First-principles data

At the DFT (r2SCAN) level, orthorhombic ordered YSn0.5Si0.5 (#38) shows a ρλ product along the least favorable axis of 73.5 ×10⁻¹⁶ Ω m².
According to hybrid DFT (HSE06), triclinic C30H28N2O14Zn3 (#2) has a calculated minimum vertical gap between the valence and conduction bands of 3.52 eV and a calculated band gap with SOC of 3.52 eV.